C₂Hf₄N₅NaY₂ (R3̄m), temperature: 300
functional: Boltzmann equation in the hybrid HSE06
mean lattice thermal conductivity at 300 K by the Boltzmann equation in HSE06: 14.72 W/(m K)
lattice thermal conductivity in HSE06 at 300 K in the worst direction: 3.38 W/(m K)
ratio of the lattice thermal conductivity in HSE06 at 300 K in the best direction to that in the worst: 6
mean width of the phonons, as a share of their frequency, in HSE06 at 300 K: 1.0 %
share of the lattice thermal conductivity that is tunnelling between modes at 300 K by the Boltzmann equation in HSE06: 1.81 %

Zn2SeS (P-4m2), temperature: 300
functional: r2SCAN
lattice thermal conductivity in its best direction at 300 K by the Boltzmann equation in r2SCAN: 18.84 W/(m K)
mean lattice thermal conductivity with one isotope of each element at 300 K by the Boltzmann equation in r2SCAN: 19.11 W/(m K)
share of the heat-carrying phonons' scattering that is by four-phonon collisions at 300 K by the Boltzmann equation in r2SCAN: 13.8 %
free path beyond which half of the heat is carried at 300 K by the Boltzmann equation in r2SCAN: 268.5 nm
lattice thermal conductivity along a at 300 K by the Boltzmann equation in r2SCAN: 18.84 W/(m K)
lattice thermal conductivity along b at 300 K by the Boltzmann equation in r2SCAN: 18.84 W/(m K)

Ni₁₄O₁₅ (I4/m)
functional: r2SCAN
density: 6.64 g/cm³
energy above competing phases: 34 meV/atom
cohesive energy: 4.84 eV/atom
states at Fermi level: 0.32 per eV per atom

CaNi2O3(O2) (Pmmn)
functional: r2SCAN+U with the gap of HSE06, with independent particles
film's extinction coefficient k at 365 nm: 0.76
film's refractive index n at 365 nm: 2.14

CoO₆Sc₃ (R3̄)
functional: r2SCAN+rVV10
shear modulus: 86 GPa
Young's modulus: 226 GPa

MgCdSn2P4 (I-4)
functional: DD-r2SCANH with spin-orbit coupling
excess of the least direct gap over the band gap by DD-r2SCANH: 0.00 eV

YbCuO2 (R-3m)
functional: r2SCAN+U
formation energy: -2.43 eV per atom

Pt5Te6 (P-31c), (11-22) surface
functional: r2SCAN+D4
surface energy: 0.50 J/m²

Ca2Lu3N4 (P-3m1)
functional: Ziman's formula (on r2SCAN's electron-phonon coupling, with PBEsol's spin-orbit correction)
rise of the phonon-limited resistivity with temperature at 300 K in r2SCAN, with any correction for spin-orbit coupling: 0.437 % per K

BeIrPt₆SiTi (I4mm), (118) surface
functional: r2SCAN
surface energy: 2.08 J/m²

BaGe₄Ir₄ (I4/m)
functional: r2SCAN
density: 11.55 g/cm³
energy above competing phases: 111 meV/atom
cohesive energy: 5.54 eV/atom
states at Fermi level: 0.42 per eV per atom

As₂GaGe₂LiSi₅ (P3m1)
functional: r2SCAN+rVV10
shear modulus: 37 GPa
Young's modulus: 94 GPa

CuHfInS₃ (Cmcm), (010) surface
functional: r2SCAN
surface energy: 0.13 J/m²

murdochite-type MnNi₆O₈
functional: r2SCAN+U+rVV10
remark: the magnetic order is undecided
magnetic moment: 0.20 μB per atom

BiSb₃Se₂Sr₈ (C2)
functional: r2SCAN+rVV10
shear modulus: 21 GPa
Young's modulus: 53 GPa

CuTa4Se8 (F-43m)
functional: r2SCAN+rVV10
largest atomic moment: 0.15 μB
magnetisation: 0.04 T
size of the spin polarisation at Fermi level: 73 %
lead of parallel spins over the best other order: 6 meV per magnetic atom

Al₆Mn₆Si₅ (I4/mmm)
functional: r2SCAN+rVV10
shear modulus: 137 GPa
Young's modulus: 324 GPa

Po5Te4I (C2/m), (20-1) surface
functional: r2SCAN+rVV10
surface energy: 0.25 J/m²

PdPt₂S₃ (Pmmm)
functional: r2SCAN
density: 8.75 g/cm³
energy above competing phases: 2 meV/atom
cohesive energy: 4.57 eV/atom

CdGeK₂Te₆Zn₂ (C2/c)
functional: HSE06
calculated least direct gap: 1.28 eV

TeO2 (Fdd2)
functional: HSE06, of the electrons alone, at long wavelengths
birefringence: 0.297
refractive index: 2.025
experiment: TeO2 (amorphous): refractive index = 2.2 (at 589 nm); TeO2 (tellurite, Pbca): size of the birefringence = 0.35 (single crystal, at 671 nm)

AgB₂Mg₂ (R3̄m)
functional: phonons alone in r2SCAN, at 300 K
mean free path of electrons at 300 K in r2SCAN: 14.9 nm

Au₅Na₃S₄ (R3̄m), (213̄1) surface
functional: r2SCAN
remark: perhaps lowered by a distortion
surface energy: 0.40 J/m²

Ni₂PdSn₄ (R3̄m), spin-orbit: if heavy
functional: the Boltzmann equation for a metal (on r2SCAN's electron-phonon coupling, with PBEsol's spin-orbit correction)
phonon-limited resistivity at 300 K in r2SCAN, with any correction for spin-orbit coupling: 7.97 μΩ cm
phonon-limited resistivity at 300 K along the best direction: 6.17 μΩ cm
ratio of the highest to the lowest resistivity by direction: 3.10
mean free path of electrons at 300 K in r2SCAN, with any correction for spin-orbit coupling: 15.7 nm
Drude lifetime of the electrons at 300 K in r2SCAN, with any correction for spin-orbit coupling: 16.2 fs
resistivity at 300 K of a square wire 8 nm wide in r2SCAN, with any correction for spin-orbit coupling: 16.2 μΩ cm

BiSb₂Sn (R3m)
functional: r2SCAN+rVV10
formation energy: 0.01 eV per atom

Ti5Si3 (P63/mcm)
functional: r2SCAN
calculated band gap: 0.00 eV
experiment: band gap = 0 eV (metallic, no gap)

Al₆ClFK₄O₂₄Si₆Tl₄ (P23)
functional: HSE06
calculated band gap: 5.25 eV

Cs₇LiPb₈ (Pa3̄)
functional: HSE06
calculated least direct gap: 1.31 eV
calculated band gap with spin-orbit coupling: 1.03 eV

Rb4Pt3S5 (Fmmm), temperature: 300
functional: Boltzmann equation in the hybrid HSE06
mean lattice thermal conductivity at 300 K by the Boltzmann equation in HSE06: 0.91 W/(m K)
lattice thermal conductivity in its worst direction at 300 K by the Boltzmann equation in HSE06: 0.43 W/(m K)
ratio of the best direction's lattice thermal conductivity to the worst's at 300 K by the Boltzmann equation in HSE06: 3.69
mean width of the phonons, as a share of their frequency, at 300 K by the Boltzmann equation in HSE06: 3.47 %
share of the lattice thermal conductivity that is tunnelling between modes at 300 K by the Boltzmann equation in HSE06: 27.43 %

PbFCl-type BrCaF (P4/nmm)
functional: HSE06
calculated band gap: 6.59 eV

Ag₂SeSiTe₂ (Cmc2₁), (100) surface
functional: r2SCAN
ionization energy: 5.23 eV

Fe₃OTa₃ (Fd3̄m)
functional: Meep, on r2SCAN
wire-grid extinction ratio at 365 nm: 34.0 dB
wire-grid transmittance at 365 nm: 65 %